MoReSe4 in P-6m2, at 2 GPa
functional: DFT-LDA
N(E) within ~0.2 eV of EF: 0.504 states/eV per atom

trigonal Ga2PSb in P3m1, constrained to the In2PSb lattice
functional: MS2
N(E) within ~0.2 eV of EF: 0.081 states/eV per atom

cubic VIr3 in Pm-3m
functional: MS2
N(E) within ~0.2 eV of EF: 0.476 states/eV per atom
Fermi-surface average of vF: 5.206 10⁵ m/s

InNbS3, free-standing 2D crystal, ε_biax = +1.5% in plane
functional: PBEsol+SOC
remark: doubtful
N(E) within ~0.2 eV of EF: 0.375 states/eV per atom

tetragonal PtZnSeTe in P4/mmm, [110] axis strained by +2.4%, remaining dimensions unchanged
functional: DFT (PBEsol)
N(E) within ~0.2 eV of EF: 0.346 states/eV per atom
Fermi-surface average of vF: 9.537 10⁵ m/s
uniaxial stress (+ tensile, − compressive): 4.538 GPa

Os6Al2C in P4/mmm, on the lattice of Fe6Al2C
functional: DFT (PBEsol)
N(E) within ~0.2 eV of EF: 0.663 states/eV per atom

rhombohedral AlPt in R-3m
functional: r2SCAN meta-GGA
N(E) within ~0.2 eV of EF: 0.257 states/eV per atom
Fermi-surface average of vF: 10.20 10⁵ m/s

PdCd3 in Pm-3m, on the lattice of PdAu3
functional: DFT (PBE)
remark: doubtful
N(E) within ~0.2 eV of EF: 0.295 states/eV per atom

hcp Ru
functional: DFT (PBEsol)
N(E) within ~0.2 eV of EF: 0.782 states/eV per atom
Fermi-surface average of vF: 6.657 10⁵ m/s
structural energy difference ΔE relative to the fcc phase: -116.3 meV per atom

tetragonal BiNb2Ge2Sb in P4mm, under biaxial strain of -1.6% in the (100) plane
functional: DFT-LDA
N(E) within ~0.2 eV of EF: 0.288 states/eV per atom

trigonal B3InN2As2 in P3m1
functional: GFN1-xTB (tight binding)
N(E) within ~0.2 eV of EF: 0.125 states/eV per atom

tetragonal LaPd2Si2 in I4/mmm
functional: DFT (PBEsol)
N(E) within ~0.2 eV of EF: 0.505 states/eV per atom